Within r2SCAN on HSE06 geometries, the v(In)–Se(P) pair in zincblende InP (-1 charge state, S = 1/2, symmetry close to Cs) is found to have a total spin population on the In atoms of 0.03 electrons, a total spin population on the P atoms of 0.97 electrons and a total spin population on the Se atoms of 0.00 electrons.

A W atom (in F5W; bonded to 5 F, and to S of the surface) of the adsorbed product of the step S-H* + WF6 → S-WF5* + HF on Ge(100)-(2×1):H,SH with one of each on every dimer and all SH along the same edge of the row (adsorbate coverage of 0.78 per nm²) was studied in HSE06 ΔSCF on r2SCAN+rVV10 geometries (remark: not checked against measurements; the product may have lower forms; less sure, as electrons probably drifted into a level that the hole pulls down; less sure for a transition metal in a compound), where its W 4f7/2 XPS peak shift in binding energy, referenced to W with 6 bonded F neighbours in WF6 vapour equals -5.56 eV.

Within PBEsol ΔSCF on r2SCAN+rVV10 geometries, a C atom (in C8H24GeO2SbSi2; bonded to 3 H and O; one of 2 alike) of the adsorbed product of the step O-Ge(OMe)3* + Sb(SiMe3)3 → O-Ge(OMe)2(Sb(SiMe3)2)* + SiMe3(OMe) (earlier: Ge(OMe)4 binds at O-H and loses OMe as MeOH) on α-cristobalite SiO2(101) surface with 4.9 single silanol groups per nm² (adsorbate coverage of 0.61 per nm²) (remark: not checked against measurements; the product may have lower forms; less sure, as electrons probably drifted into a level that the hole pulls down) is found to have a core-level C 1s binding-energy shift (relative to C bonded to 3 H and O in gaseous Ge(OMe)4) of -0.29 eV.

an additional O atom in a-VN (begun with parallel moments, in one cell, at the highest saddle of the easiest endless path, with nearby atoms V 1.93, V 1.98, V 2.00 Å away) was studied in PBEsol (remark: the magnetic state may change with the impurity at a site; a learned potential made the glass), where its difference in total cell moment, with added O minus host alone equals 0.18 μB.

Fe on C's site in ZrC (space group Fm-3m) was studied in RPBE on r2SCAN geometries (remark: not checked against measurements), where its solution energy of Fe relative to bulk Fe and diamond equals 5.04 eV.

the loss of one H atom from adsorbed (CH3)2NNH2 to the Co(0001) surface, leaving CH3N(CH2)NH2* and H* was studied in optB88-vdW//rev-vdW-DF2 (remark: the same calculation in rev-vdW-DF2 missed its lab check), where its reaction barrier measured from the adsorbed reactant equals 0.89 eV and its ETS relative to the gas-phase reactant equals -0.45 eV.

Mg on Ir's site in IrSi (space group Pnma) was studied in PBEsol on r2SCAN geometries (remark: not checked against measurements), where its Mg impurity formation energy, referenced to bulk Mg and bulk Ir equals 0.81 eV.

Within PBEsol, Ni_4 on hydroxylated m-HfO2(-111) (2.3 terminal and 2.3 bridging OH groups per nm²) (putative global minimum, unreacted with the surface) (remark: the same calculation in r2SCAN+rVV10 missed its lab check) is found to have a binding energy per atom relative to isolated adatoms (positive = bound) of 0.21 eV, a per-atom energy with the bulk metal as zero of 1.82 eV, a mean adsorption energy per atom relative to free atoms (positive = exothermic) of 3.63 eV and a fragmentation energy into adsorbed clusters of 2 and 2 atoms of 2.02 eV.

Within r2SCAN+rVV10, FE BaTiO3 (tetragonal, P4mm, (001) orientation) between the O-terminated (110) faces of two RuO2 electrodes shorted together (11 cation planes thick, ending in BaO, rutile RuO2 strained to fit the film, single domain, polarity named as it started, at the interface that the polarization points away from) (remark: not checked against measurements; the film didn't stay uniform, so its phase and any polarization are only the starting ones; an interface reacted) is found to have a density of atomic contacts across the interface between film-side O and electrode-side Ru of 3.8 per nm², a minimum d(O–Ru) across the interface (film O, electrode Ru) of 1.88 Å, an average O(film)–Ru(electrode) contact distance of 1.91 Å, a density of atomic contacts across the interface between film-side Ba and electrode-side O of 12.7 per nm², a minimum d(Ba–O) across the interface (film Ba, electrode O) of 2.53 Å and an average Ba(film)–O(electrode) contact distance of 2.82 Å.

the reaction HCOOH* → COOH* + H* on Ru(10-15) precovered with 1.2 chd per nm² (1.69 nm² cell, chd: 1,3-cyclohexadiene) was studied in rev-vdW-DF2 (remark: this method missed its lab check on clean surfaces' barriers; the saddle is mainly another motion than the bond's breaking), where its reaction barrier measured from the adsorbed reactant equals 0.16 eV and its reverse activation barrier from the separately adsorbed products equals 0.81 eV.

Within rev-vdW-DF2, HCHO* → HCO* + H* on the N-terminated ε-TaN(10-11) surface (remark: not checked against measurements) is found to have a ΔE_rxn (species adsorbed separately) of -0.71 eV.

Within harmonic transition-state theory on r2SCAN+rVV10//rev-vdW-DF2, the reaction acac* + HCOOH* → Hacac* + HCOO* on Rh(100) (Hacac: acetylacetone (enol), acac: acetylacetonate) (remark: the same calculation in rev-vdW-DF2 missed its lab check on barriers) is found to have a log10 kb (s⁻¹ per site, unit coverages) at 300 °C of 7.5.

Within harmonic transition-state theory on RPBE//rev-vdW-DF2, Si2Cl6* → SiCl2SiCl3* + Cl* over Si-terminated NbSi2(10-12) in the presence of 3.9 CH3O per nm² (lateral cell area: 1.53 nm²) (remark: the surface itself rearranges; the layer rearranges into a higher form than its reference, and a lower one may exist; an adsorbed state may be short-lived; may be too fast, as any rise to the separated fragments isn't counted; the reactant is unbound in this method, so this means little) is found to have a log10(kf/s⁻¹) at 200 °C of 5.6, a log10(kf/s⁻¹) at 300 °C of 6.8 and a log10(kf/s⁻¹) at 400 °C of 7.7.

An O atom (bonded to 1 O at 1.45 Å and 2 Ga at 2.00 to 2.15 Å; 3.5 Å from the defect's centre; 5.2 Å into the amorphous InGaZnO4 from the interface) at a Ga vacancy with added 2 H (charge +1; 2.1 Å into the amorphous InGaZnO4 from the interface) in a stack of amorphous InGaZnO4 with an amorphous SiO2 overlayer was studied in r2SCAN ΔSCF on HSE06 geometries (remark: atoms' shifts narrowly missed their lab check; one small model of the interface; includes a wider rearrangement of the stack; an unsure alignment; atoms move off their sites), where its ΔEB(O 1s) referenced to the average line position inside the a-InGaZnO4 layer without the defect equals 2.70 eV.

Within rev-vdW-DF2, the reaction Al(C2H5)3* → Al(C2H5)2* + C2H5* on the Al/Sc termination of Al3Sc(111) precovered by I at 5.2 per nm² (lateral cell area: 1.16 nm²) (remark: the saddle has no imaginary mode on a rigid slab) is found to have an Al-C bond length in the transition state (breaking bond) of 3.23 Å, a net Bader charge on the adsorbate in the activated complex of -0.02 e and a ZPE correction to Ea,fwd of 0.01 eV.

V_O near the a-SiO2/1L-MoS2 interface (8.0 Å into the amorphous SiO2 from interface 1, total charge 0, reaction: Si-Si + a free H atom → Si• + H-Si, or a bridge of H) was studied in RPBE (remark: one path at one site in one model; may include a change elsewhere in the stack; the start is hardly a minimum; not checked against measurements), where its forward activation energy equals 0.00 eV and its ΔE_rxn equals -2.03 eV.